Simulation summary

Task: estimate the r2SCAN meta-GGA result for Fe3Co8Ga5 [R-3m].
Answer: elastic constant (C11) 352 GPa, elastic constant (C12) 124 GPa, elastic constant (C13) 94.0 GPa, elastic constant (C33) 381 GPa, elastic constant (C44) 81.6 GPa and elastic constant (C14) 44.0 GPa